compound  system  method  remark  result
reaction SiH2I2* → SiH2I* + I* on Si-terminated PtSi(011) (axes b < a < c) precovered with 6.3 Cl per nm²  surface cell area 1.58 nm²  r2SCAN+rVV10//rev-vdW-DF2  the same calculation in rev-vdW-DF2 missed its lab check on clean surfaces' barriers; the surface itself rearranges; the barrier may be too high, as the path starts above the reactants' lowest state; the layer rearranges into a higher form than its reference, and a lower one may exist  activation barrier from the adsorbed reactant 1.47 eV; reverse activation barrier from the separately adsorbed products 1.12 eV
N_O in a-InGaZnO₄ (cooling rate 270 K/ps)  O site with Ga–O = 1.89 Å and Zn–O = 2.04, 2.04, 2.10 Å before defect formation  HSE  a learned potential made the glass; not checked against measurements, and a related check on crystals missed; a single hole may be bound too weakly; one site in one model; may include the glass's own relaxation  transition level below conduction band (+1/0) 0.44 eV; transition level below conduction band (0/-1) 0.90 eV; transition level above valence band (+1/0) 1.97 eV; transition level above valence band (0/-1) 1.52 eV
gaseous FeI(CO)  name: carbonyliodoiron  ωB97M-V//ωB97X-D3(BJ)  -  change in the cation's energy on relaxing from the neutral's geometry -0.56 eV
RuCp2 adsorbed on Al-terminated RuAl(100) precovered with 5.0 C2H5 per nm²  1.61 nm² cell  RPBE//rev-vdW-DF2  the same calculation in rev-vdW-DF2 missed its lab check on clean surfaces  adsorption energy (negative if bound) 0.26 eV; change in adsorption energy from the clean surface (positive if weaker) 0.12 eV